Mg3RuPd2InGe2 in Amm2 by rSCAN => near-Fermi-level density of states (DOS, window half-width ≈ 0.4 eV) 0.389 states/eV per atom
Mg9In4 in I4/m, neutral In vacancy, 39-atom cell, Mg-rich by HSE06 hybrid DFT (remark: doubtful: it includes the strain energy of another functional's geometry) => formation enthalpy 0.82 eV
MoReS4 in C2/m, sheet, 2 layers by GAM => near-Fermi-level density of states (DOS, window half-width ≈ 0.2 eV) 0.472 states/eV per atom
CuNbSe2 (11-20) surface in P6_3mc, No. 186, 3.5 Å slab by HSE06 hybrid DFT => ionization potential 4.95 eV
Ag2CuSnSe4 in I-42m, (100) surface, 5.7 Å film by GGA-PBEsol => work function φ 5.11 eV
GeO2, slab model of the (001) surface, around 10 Å in thickness by r2SCAN meta-GGA => ionization potential 8.03 eV
ordered Ga0.4Al0.6As0.8Sb0.2 (010) surface in Imm2, No. 44, 6.1 Å slab by HSE06 hybrid DFT => surface energy 0.75 J/m^2
Mn3N2 in P4/mmm, C substituting for N, 1 in 16 by GGA-PBEsol => substitutional energy 1.24 eV
M-type GdO4Ta (110) surface, 14.4 Å slab by HSE06 hybrid DFT => ionization potential 6.19 eV
tetragonal Si2Y by rev-vdW-DF2 => near-Fermi-level density of states (DOS, window half-width ≈ 0.4 eV) 0.432 states/eV per atom
Ag7Cu2 in C2/m, No. 12, neutral V_{Ag} center (site 3 of 4), Cu-rich limit, 36-atom supercell by MACE-MPA-0 (machine-learned potential) => formation enthalpy 0.89 eV
ordered Zr0.25Ti1.75C in Pm, No. 6, neutral V_{C} center (site 3 of 3), simulation box of 36 atoms by HSE06 hybrid DFT => near-Fermi-level density of states (DOS, window half-width ≈ 0.4 eV) 0.524 states/eV per atom
IrO4Ru in I4_1md, No. 109 by DFT-LDA => isotropic aggregate V_P 6.784 km/s, polycrystalline transverse sound velocity 3.120 km/s, Debye temperature from elastic constants 483.4 K
Al5Co4Nb in P4/mmm, No. 123 by MACE-MPA-0 (machine-learned potential) => min. optical phonon freq. at Γ (imag. as negative) 93.63 cm-1
La3Ru in Pnma, No. 62, Os_{Ru} center, 1/8 substitution by HSE06 hybrid DFT (remark: doubtful: the cell isn't fully relaxed) => near-Fermi-level density of states (DOS, window half-width ≈ 0.4 eV) 0.871 states/eV per atom
Ni6S2Si (100) surface in I4mm, No. 107, 6.9 Å slab by r2SCAN meta-GGA => work function φ 4.77 eV
C2N2Ti3V in P4/mmm, No. 123, Sn_{V} center, 1/4 substitution by HSE06 hybrid DFT => near-Fermi-level density of states (DOS, window half-width ≈ 0.4 eV) 0.306 states/eV per atom
ZrGe2O6 in C2/c, La substituting for Zr, 1 in 4 by r2SCAN meta-GGA => lattice constant a 10.39 Å, unit cell dimension b 9.396 Å, lattice parameter c 5.618 Å, average of the 6 shortest interatomic distances from the doping site 2.413 Å, volume change per atom 1.399 %
AlCo2Ge in Fm-3m, No. 225, Si_{Al} center, 1/8 substitution by HSE06 hybrid DFT (remark: doubtful: it includes the strain energy of another functional's geometry) => substitutional energy 0.39 eV
A15 Nb3Sn in Pm-3n by SOGGA => near-Fermi-level density of states (DOS, window half-width ≈ 0.4 eV) 1.188 states/eV per atom
HfNb2Ta2, slab model of the (0001) surface, around 10 Å in thickness, indices relative to the ordered structure's axes, outermost Ta exchanged for Ti by r2SCAN meta-GGA => total magnetic moment per atom 0.57 Bohr magnetons per atom
ordered In0.375Ga0.625Se0.625S0.375 in P3m1, No. 156 by r2SCAN+D3(BJ) => lattice constant a 3.791 Å, lattice parameter c 32.36 Å
AlAuSc in P-62c, No. 190, neutral Al_{Sc} center, simulation box of 36 atoms by optB88-vdW => near-Fermi-level density of states (DOS, window half-width ≈ 0.4 eV) 0.450 states/eV per atom
zinc-blende MgSe in F-43m, Rh substituting for Mg, 6.25% Rh by HSE06 hybrid DFT => theoretical largest eigenvalue gap in the neighborhood of the Fermi level 2.257 eV, theoretical HOMO-LUMO gap 2.257 eV, cell spin magnetic moment 3 Bohr magnetons, largest atomic spin magnetic moment 1.939 Bohr magnetons [experiment: undoped MgSe (zinc blende, F-43m): band gap 4.05 eV (300 K)]